Calculated properties

1. Mo2C (molybdenum carbide) (space group Pbcn, orthorhombic), Au_i migration, axes a < c < b: RPBE on r²SCAN geometries (remark: not checked against measurements) diffusion barrier along [001] 0.79 eV, upper limit of the migration energy within the (010) plane 2.21 eV, upper limit on the migration energy for diffusion in all three dimensions 2.39 eV, solution energy at the highest saddle point, relative to bulk Au 7.48 eV
2. Σ5 (001) twist grain boundary in fcc Ag: r²SCAN + Landauer transport (remark: this method missed its lab check) resistance-area product 0.195 fΩ m², electron reflection coefficient R (mean) 14.3 %, G/A (Landauer) 0.7333 ×10¹⁵ S/m²
3. second transition state in the aqueous cleavage of the Si-O bond of Si(CH3)2-O in the ring Si(CH3)2O(SiH2O) (a cluster model of a low-k organosilicate) by water, 3 further explicit waters, in pure water, associative path; at this point: Si-O breaks: ωB97M-V/SMD//B3LYP-D4 Wiberg bond order between the central Si and the leaving O 0.20, IAO net charge q(Si) of the central atom 1.66 e, IAO charge on the leaving O -1.16 e
4. TiN(111) surface with every next-layer N site taken by O and H bound to one O in three, reaction O-H* + InMe3 → O-InMe2* + CH4 (first ligand exchange), 0.93 nm² cell: r²SCAN+rVV10 ZPE(TS) − ZPE(adsorbed state) -0.13 eV, change in the transition-state energy on including ZPE, versus separated reactants -0.11 eV, zero-point energy correction to the adsorption energy before reaction 0.02 eV, change in zero-point energy from the separated reactants to the separated products -0.04 eV